Simulation summary

crystal & space group & case & functional & remark & result \\
\hline
CrB-type YGe & Cmcm & at 600 K & r²SCAN & metallic, and in good metals electrons carry most of the heat; by r2SCAN, their part is 26 W/(m K) at 300 K; the lattice part leaves out scattering by electrons, so may be too high & lattice contribution to the thermal conductivity 6.8 W/(m·K); lattice contribution to thermal conductivity in the isotopically pure limit 7.1 W/(m·K); lattice thermal conductivity κL for 100 nm grains 5.6 W/(m·K); lattice thermal diffusivity 3.8 mm²/s; isochoric volumetric heat capacity 1.80 MJ/(m³ K); anharmonic phonon line width in % of frequency (heat-capacity-weighted average) 1.3 \\
Sr3Fe2O7 & I4/mmm & - & r²SCAN & - & net magnetization 0.0 Bohr magnetons per atom \\
AgScS₂ (silver scandium sulfide) & P3̄m1 & - & r²SCAN & - & √⟨u_c²⟩ of Ag at 298 K 0.116 Å; root mean square atomic displacement (Ag, ⊥ c, 298 K) 0.222 Å; √⟨u_c²⟩ of Sc at 298 K 0.099 Å; root mean square atomic displacement (Sc, ⊥ c, 298 K) 0.091 Å; √⟨u_c²⟩ of S at 298 K 0.100 Å; root mean square atomic displacement (S, ⊥ c, 298 K) 0.092 Å \\
CsPrS₂ (cesium praseodymium sulfide) & R3̄m & p-type conduction & r²SCAN with spin–orbit coupling & - & thermopower at 600 K for a doping level of 1e+18 cm⁻³ 712 μV/K; thermopower at 600 K for a doping level of 1e+19 cm⁻³ 515 μV/K; thermopower at 600 K for a doping level of 1e+20 cm⁻³ 325 μV/K; thermopower at 600 K for a doping level of 1e+21 cm⁻³ 172 μV/K \\
Cu₂CdSnSe₂S₂ & C2 & n-type carriers & r²SCAN with spin–orbit coupling & The undoped crystal's own electrons and holes change the coefficient by 10 μV/K or more up to 10¹⁸ per cm³ at 600 K and up to 10¹⁹ at 900 K, and the second set's often at heavier doping and lower temperature too. Those values hang on the gap, and on giving electrons and holes the same relaxation time. r2SCAN usually makes a gap too narrow. HSE06 gives these bands a gap of 0.83 eV & thermopower at 600 K for a doping level of 1e+18 cm⁻³ -93 μV/K; thermopower at 600 K for a doping level of 1e+19 cm⁻³ -104 μV/K; thermopower at 600 K for a doping level of 1e+20 cm⁻³ -57 μV/K \\
GdLuO₃ (gadolinium lutetium oxide) & Pnma & - & HSE & - & electronic dielectric constant 4.02; optical index n 2.01; linear birefringence 0.056; sub-bandgap reflectance 0.112; high-frequency polarizability α∞ 8.23 Å³ per formula unit \\
Mg₃NF₃ & Pm3̄m & - & r²SCAN & - & ΔHf -2.8 eV per atom \\
BaMgTe₂O₇ & Ama2 & - & r²SCAN & - & cV(298 K) 0.395 kJ/(kg K) \\
Co₃NiPt₄ intermetallic & I4/mmm & - & GGA-PBEsol & - & ρa(300 K) 4.1 μΩ-cm; electrical resistivity along the c axis at 300 K 5.3 μΩ-cm \\
Li₂PdF₆ (lithium palladium fluoride) & P4₂/mnm & - & r²SCAN & - & dominant Raman mode frequency 576 cm^-1; integrated intensity of the strongest Raman line as a percentage of the total 36; Raman scattering efficiency S of the strongest mode 450 ×10⁻⁹ per cm per sr; spectrally integrated Raman efficiency (all bands) 1200 ×10⁻⁹ per cm per sr; isotropic average of the electronic dielectric tensor 2.79 \\
Zn2TeO5 & C2/c & - & r²SCAN & - & maximum phonon wavenumber 779 cm^-1; highest long-wavelength LO phonon frequency ωLO 779 cm^-1; phonon band center 360 cm^-1; Debye temperature from the mean phonon frequency 690 K; widest phononic band gap 0 cm^-1; zero-point vibrational energy 66.9 meV per atom \\
Sr₂SnS₃F₂ & Pnma & evaluated at temperature T = 300 K & r²SCAN & - & phonon frequency below which 50% of the heat is carried 45 cm^-1; phonon frequency below which 90% of the heat is carried 141 cm^-1 \\